Computed values

[HSE06] h-BN (P63/mmc), B on N's site next to Be on B's site, at the measured lattice, charge 0, spin 1/2, about Cs symmetry, nucleus: Be with 3 N at 1.59 to 1.92 Å, part of the defect, 2.15 Å from the atom with the most spin: smallest-magnitude principal ⁹Be hyperfine value = -4.75 MHz, intermediate-magnitude principal ⁹Be hyperfine value = -4.97 MHz, ⁹Be hyperfine tensor principal value of greatest absolute size = -9.75 MHz